| Formula | Symmetry | System | Method | Compression modulus [GPa] | measured |
|---|---|---|---|---|---|
| Pt | Fm-3m | - | SCAN | 295 | bulk modulus = 279 GPa |
| Ge3Si | P-4m2 | - | PBEsol | 74 | - |
| CrHf₃N₄ | Pm3̄m, no. 221 | on the lattice of Hf3TiN4 | PBE | 252 | - |
| Hf₂O₆Sn | C2, no. 5 | - | PBEsol | 4 | - |
| InNbS₄ | I4̄, no. 82 | - | PBEsol | 14 | - |
| PtPdGeSi | Pm | - | PET-OMat-S (machine-learned potential) | 144 | - |
| Ca₃GeO | Pm3̄m, no. 221 | on the lattice of Ca3PbO | MACE-MPA-0 (machine-learned potential) | 47 | - |
| CsCl-type LiMg | - | - | r2SCAN+D3(BJ) | 28 | - |
| GaB3P4 | P-43m | - | PET-OMat-S (machine-learned potential) | 128 | - |
| Al₂LaO₆Sc | P4/mmm, no. 123 | - | LDA | 225 | - |
| WC-type HfS | P-6m2 | - | PET-MAD-S 1.6 (machine-learned potential) | 147 | - |
| rock-salt AsY | - | - | PBEsol | 85 | - |